Crystal	Space group	System	Functional	Remark	Result
B1 In2 N4 Sc1	R3m	-	SG4	-	effective mass of electrons 0.15 m_e
Ni1 O3 Se1	Pnma	-	r2SCAN+rVV10	not the ground state; doubtful	effective mass of electrons 2.26 m_e
Ga2Sc3N5	C2/m	+3% biaxial strain in the (010) plane	r²SCAN	-	cell length a 10.03 Å; b-axis lattice constant 4.367 Å; c lattice constant 7.041 Å; ρ_calc 5.125 g/cc; mean NN distance 2.161 Å; minimum distance from Sc to its nearest neighbors 2.184 Å
C21H12OSe2	P2/c	-	r2SCAN+rVV10	-	ΔH_f 0.02 eV atom⁻¹
Li6PO5I	F-43m	-	GGA-PBEsol	-	effective mass of electrons 0.50 m_e
Al1 Ge1 H1 Sr1	P3m1	-1% biaxial strain in the (10-10) plane	SevenNet-0 (machine-learned potential)	-	volume per atom 19.7 Å3/atom
HfZr3Pb2As2	P3m1	-	r²SCAN	-	elastic stiffness constant C33 146.4 GPa; elastic stiffness constant C44 90.14 GPa; Poisson's ratio (Voigt–Reuss–Hill average) 0.361
C2 Co5 Ga1	Immm	-	optPBE-vdW	-	net magnetization 0.00 μB per atom
TlIF6	R-3m	-	LDA	doubtful: it includes the strain energy of another functional's geometry	ΔH_f -1.73 eV atom⁻¹
Ca2NiO3F	P4/nmm	-	GGA-PBEsol	without LO-TO splitting	highest Γ-point phonon frequency 663 cm⁻¹
Br2 Li1 O4 Sb3	Amm2	+2% biaxial strain in the (100) plane	HSE06	-	d_max from Br to its first coordination shell 4.517 Å; out-of-plane strain ε_⊥ for the (100) orientation -0.306 %
Bi2 Ge3 Te6	R3m	-0.75% uniaxial strain along [11-20]	rev-vdW-DF2	-	N(E) within ~0.4 eV of E_F 0.231 states/eV per atom
P4 Pb2 Si1 Sn1	I-4	-	HSE06	-	effective mass of electrons 0.29 m_e
Co1 Ga2 Hg1 Sr1	P4/mmm	-	r²SCAN	-	reflectivity at 589 nm 54.42 %; extinction coefficient κ (λ = 589 nm) 3.064; real refractive index (193 nm) 1.006; extinction coefficient κ (λ = 193 nm) 1.814
Ca1 Ni1 Pd1	Imma	-	GGA-PBEsol	-	B_0 107 GPa
Co1 Ir2 Ni13	P4/mmm	-	r²SCAN	-	calculated bandgap 0.00 eV